interstitial oxygen in a monoclinic HfO2(010) stack between TiN(001) electrodes, interface #2, 2.1 Å from the electrode's outermost atomic layer, 9.4×10¹³/cm² by LAK (remark: one site in one model; the defect moves or rebonds away from this site; includes another atom's leaving its site) -> number of Bader electrons that the electrode gains from the defect -0.04, Bader charge of the O atom -1.40 e
La_Zr in a stack of (010)-oriented m-ZrO2 between (001)-oriented TiN electrodes, 2.7 Å from the outermost electrode layer at interface 1, site with 1 N + 6 O nearest neighbours, areal density 9.2×10¹³ cm⁻² by DFT-r2SCAN (remark: one site in one model) -> number of Bader electrons that the electrode gains from the defect -0.43, length of the La atom's shortest bond, to O 2.25 Å, Bader charge of the La atom 2.17 e
interstitial O in a stack with an a-Ta2O5 dielectric, TiN(001) top and bottom electrodes and 5.2 extra O per nm², interface #1, 1.8 Å from the electrode's outermost atomic layer, 8.6×10¹³/cm² by DFT-PBEsol (remark: one site in one model) -> number of Bader electrons that the electrode gains from the defect -1.08, Bader charge of the O atom -1.06 e
substitutional H_O in a TiN(111)/o-Hf0.5Zr0.5O2/TiN(111) stack, 0.9 Å from the outermost electrode layer at interface 1, site with 3 Ti + 1 Zr nearest neighbours, areal density 6.3×10¹³ cm⁻² by LAK (remark: one site in one model) -> number of Bader electrons that the electrode gains from the defect 0.35, Bader charge of the H atom -0.82 e
interstitial H in a stack of monoclinic HfO2(001) between TaN(001) electrodes, 8.6 Å from the electrode's outer plane at interface 1, in the monoclinic HfO2, 7.5×10¹³ per cm² by DFT-HSE06 (remark: one site in one model; another charge is nearly as low) -> number of Bader electrons that the electrode gains from the defect 0.06, length of the H atom's shortest bond, to Hf 2.04 Å, Bader charge of the H atom -0.59 e
vacant O site in a stack of non-crystalline Al2O3 between W(110) contacts, distance to the outermost electrode plane 7.2 Å, interface 1, in am-Al2O3, coordination 3 Al, sheet density 8.8×10¹³ cm⁻² by LAK (remark: one site in one model; unstable Bader basins) -> number of Bader electrons that the electrode gains from the defect -0.03
an O vacancy in a stack of monoclinic HfO2(010) between Pt(111) electrodes, 2.1 Å from the electrode's outer plane at interface 1, at a site bonded to 2 Hf + 1 Pt, 9.4×10¹³ per cm² by DFT-r2SCAN (remark: one site in one model) -> number of Bader electrons that the electrode gains from the defect 0.90, shortest distance across the vacancy, Hf-Pt 2.96 Å
fluorine substituted for oxygen in a stack of orthorhombic Hf0.5Zr0.5O2 sandwiched between tungsten (001) electrodes, 2.1 Å from the outermost electrode layer at interface 1, site with 2 Hf + 1 W nearest neighbours, areal density 7.5×10¹³ cm⁻² by DFT-HSE06 (remark: one site in one model) -> number of Bader electrons that the electrode gains from the defect 0.30, Bader charge of the F atom -0.84 e
interstitial O in a stack of amorphous HfO2 and amorphous SiO2 between TiN(001) electrodes with 1.7 more O per nm², 2.0 Å from the electrode's outer plane at interface 1 (with the amorphous HfO2), 8.6×10¹³ per cm² by LAK (remark: one site in one model; the defect moves or rebonds away from this site) -> number of Bader electrons that the electrode gains from the defect -1.00, Bader charge of the O atom -1.36 e
Nb substituting for Hf in amorphous HfO2 sandwiched between Ru(0001) electrodes, 2.5 Å from the outermost electrode layer at interface 1, site with 5 O + 3 Ru nearest neighbours, areal density 10.5×10¹³ cm⁻² by DFT-PBEsol (remark: one site in one model) -> number of Bader electrons that the electrode gains from the defect 0.01, Bader charge of the Nb atom 2.17 e
substitutional C at the O site in an amorphous SiO2 stack between Ru(0001) electrodes with 1.1 extra O/nm², 1.1 Å from the outermost electrode layer at interface 1, site with 1 Ru + 1 Si nearest neighbours, areal density 10.5×10¹³ cm⁻² by LAK (remark: one site in one model; the defect moves or rebonds away from this site) -> number of Bader electrons that the electrode gains from the defect -0.09, Bader charge of the C atom -1.41 e
Al_Hf in the TaC(001)/m-HfO2(001)/TaC(001) stack, 2.2 Å from the outermost electrode layer at interface 1, site with 1 C + 5 O nearest neighbours, areal density 7.5×10¹³ cm⁻² by LAK (remark: one site in one model) -> number of Bader electrons that the electrode gains from the defect -0.26, Bader charge of the Al atom 2.56 e
interstitial O in a heterostructure of amorphous Al2O3 between TiN(001) electrodes, interface #1, 1.9 Å from the electrode's outermost atomic layer, 8.6×10¹³/cm² by LAK (remark: one site in one model; the defect moves or rebonds away from this site) -> number of Bader electrons that the electrode gains from the defect -1.26, Bader charge of the O atom -1.58 e
Si on Hf's site in a stack of monoclinic HfO2(010) between W(110) electrodes, 2.8 Å from the electrode's outer plane at interface 1, at a site bonded to 5 O, 9.4×10¹³ per cm² by DFT-r2SCAN (remark: one site in one model; includes another atom's leaving its site) -> number of Bader electrons that the electrode gains from the defect -0.65, length of the Si atom's shortest bond, to O 1.7 Å, Bader charge of the Si atom 2.24 e
interstitial O atom in a stack of amorphous SiO2 between two Mo(110) electrodes, with 1.8 excess O atoms per nm², interface #1, 1.2 Å from the electrode's outermost atomic layer, 8.9×10¹³/cm² by DFT-r2SCAN (remark: one site in one model) -> number of Bader electrons that the electrode gains from the defect -1.04, length of the O atom's shortest bond, to Mo 2.01 Å, Bader charge of the O atom -1.10 e
substitutional H at the O site in an amorphous Al2O3 stack between Mo(110) electrodes with 6.2 extra O/nm², 1.0 Å from the outermost electrode layer at interface 1, site with 1 Al + 3 Mo nearest neighbours, areal density 8.9×10¹³ cm⁻² by DFT-HSE06 (remark: one site in one model) -> number of Bader electrons that the electrode gains from the defect 0.67, Bader charge of the H atom -0.48 e
Cl_O in the Ti3AlC(001)/m-HfO2(001)/Ti3AlC(001) stack, in m-HfO2, 8.8 Å from the outermost atomic plane of the electrode at interface 1, coordinated by 3 Hf, 7.5×10¹³ cm⁻² by LAK (remark: one site in one model; unstable Bader basins) -> number of Bader electrons that the electrode gains from the defect 0.12, Bader charge of the Cl atom -0.72 e
O vacancy in Mo(110)/m-HfO2(010)/Mo(110), 2.2 Å from the outermost electrode layer at interface 2, site with 2 Hf + 1 Mo nearest neighbours, areal density 9.4×10¹³ cm⁻² by DFT-PBEsol (remark: one site in one model) -> number of Bader electrons that the electrode gains from the defect 0.67
La substituting for Al in amorphous Al2O3 sandwiched between Ru(0001) electrodes, 2.8 Å from the outermost electrode layer at interface 1, site with 3 O + 2 Ru nearest neighbours, areal density 10.5×10¹³ cm⁻² by DFT-PBEsol (remark: one site in one model; the defect moves or rebonds away from this site; includes another atom's leaving its site) -> number of Bader electrons that the electrode gains from the defect 0.10, Bader charge of the La atom 1.95 e